{"formula": "Ni(C2H4)Cl* dissociation to NiCl* + C2H4* on Ni2Al3(10-11)-Al", "xc": "harmonic transition-state theory on rev-vdW-DF2", "remark": "this method missed its lab check on barriers; the barrier may be too low, as DFT didn't follow the whole path", "log₁₀(k_−1/s⁻¹), reverse step, per site with θ = 1 for each reacting adsorbate, T = 300 °C": 3.1}
{"formula": "the reaction Si2H6* → 2 SiH3* on Ni-terminated δ-Ni2Si(100) (axes b < a < c) precovered with 2.9 CH2CHCH2 per nm²", "case": "1.05 nm² cell", "xc": "harmonic transition-state theory on rev-vdW-DF2", "remark": "this method missed its lab check on clean surfaces' barriers; the layer rearranges into a higher form than its reference, and a lower one may exist; only an estimate, as no saddle converged", "log₁₀(k_−1/s⁻¹), reverse step, per site with θ = 1 for each reacting adsorbate, T = 300 °C": 2.7, "log10 of the reactive sticking probability at 300 °C, assuming no blocking by the layer": 0.0}
{"formula": "elementary step CH3CH(CH3)C(CH3)CH3* → CH3C(CH3)C(CH3)CH3* + H* at the Al/Ru-terminated (110) surface of RuAl", "xc": "harmonic transition-state theory on RPBE//rev-vdW-DF2", "log₁₀(k_−1/s⁻¹), reverse step, per site with θ = 1 for each reacting adsorbate, T = 300 °C": 7.9}
{"formula": "reaction HfCpCl2* → HfCpCl* + Cl* on Si-terminated HfSi(210) (axes b < c < a)", "xc": "harmonic transition-state theory on rev-vdW-DF2", "remark": "this method missed its lab check on barriers; a lower minimum than the products' lies just after the saddle", "log₁₀(k_−1/s⁻¹), reverse step, per site with θ = 1 for each reacting adsorbate, T = 300 °C": 10.6}
{"formula": "SiHCl2(ads) → SiCl2(ads) + H(ads) on tetragonal MoSi2(110) (Mo/Si termination)", "xc": "harmonic transition-state theory on rev-vdW-DF2", "remark": "this method missed its lab check on barriers", "log₁₀(k_−1/s⁻¹), reverse step, per site with θ = 1 for each reacting adsorbate, T = 300 °C": 10.4}
{"formula": "elementary step CH3CH2I* → CH2CH2I* + H* on the Ir(111) surface precovered by 2.5 Me-amd nm⁻²", "case": "1.61 nm² cell, Me-amd: N,N'-dimethylacetamidinate", "xc": "harmonic transition-state theory on RPBE//rev-vdW-DF2", "log₁₀(k_−1/s⁻¹), reverse step, per site with θ = 1 for each reacting adsorbate, T = 300 °C": 6.0, "log10 of the reactive sticking probability at 300 °C, assuming no blocking by the layer": -15.5}
{"formula": "the reaction cyclo[CH(SiH)CHCHCHCH]* → cyclo[CH(Si)CHCHCHCH]* + H* on Ni/Si-terminated NiSi(010) (axes b < a < c)", "xc": "harmonic transition-state theory on RPBE//rev-vdW-DF2", "log₁₀(k_−1/s⁻¹), reverse step, per site with θ = 1 for each reacting adsorbate, T = 300 °C": 8.7}
{"formula": "reaction Ni(dmap)2* → Ni(CH3N(CH3)CH2C(CH3)O)(dmap)* + H* on Al/Ni-terminated NiAl(110) precovered with 4.9 Al(CH3) per nm²", "case": "1.64 nm² cell, dmap: 1-dimethylamino-2-propoxide", "xc": "harmonic transition-state theory on RPBE//rev-vdW-DF2", "remark": "close to its periodic image, so may depend on the cell's size; the barrier may be too high, as the path starts above the reactants' lowest state", "log₁₀(k_−1/s⁻¹), reverse step, per site with θ = 1 for each reacting adsorbate, T = 300 °C": 13.1}
{"formula": "the reaction CH3OH* → CH2OH* + H* on Mo(110) precovered with 10.7 O per nm²", "case": "1.12 nm² cell", "xc": "harmonic transition-state theory on optB88-vdW//rev-vdW-DF2", "remark": "the same calculation in rev-vdW-DF2 missed its lab check on clean surfaces' barriers; the layer rearranges into a lower form than its reference; the layer has a lower arrangement that the search missed", "log₁₀(k_−1/s⁻¹), reverse step, per site with θ = 1 for each reacting adsorbate, T = 300 °C": 4.1}
{"formula": "reaction RhCp(CO)* → Rh(Cp)* + CO* on Rh(100)", "xc": "harmonic transition-state theory on optB88-vdW//rev-vdW-DF2", "remark": "the same calculation in rev-vdW-DF2 missed its lab check on barriers", "log₁₀(k_−1/s⁻¹), reverse step, per site with θ = 1 for each reacting adsorbate, T = 300 °C": 10.7}
{"formula": "the reaction RuO(chd)* → RuO* + chd* on Ru(0001)", "case": "chd: 1,3-cyclohexadiene", "xc": "harmonic transition-state theory on rev-vdW-DF2", "remark": "this method missed its lab check on barriers; the barrier may be too low, as DFT didn't follow the whole path", "log₁₀(k_−1/s⁻¹), reverse step, per site with θ = 1 for each reacting adsorbate, T = 300 °C": 5.7}
{"formula": "SiHCl3* dissociation into SiCl3* and H* on Si-terminated Mo3Si(110) with 14.8 preadsorbed F atoms per nm²", "case": "surface cell area 1.35 nm²", "xc": "harmonic transition-state theory on RPBE//rev-vdW-DF2", "remark": "the surface itself rearranges; the layer rearranges into a higher form than its reference, and a lower one may exist; the layer rearranges into a lower form than its reference; the layer has a lower arrangement that the search missed; counts from the reactant's rearranged layer; the top may be too high, as its layer is in a higher form than the reactant's; may include a further rebuilding of the surface; the barrier may be too low, as DFT didn't follow the whole path", "log₁₀(k_−1/s⁻¹), reverse step, per site with θ = 1 for each reacting adsorbate, T = 300 °C": 1.2}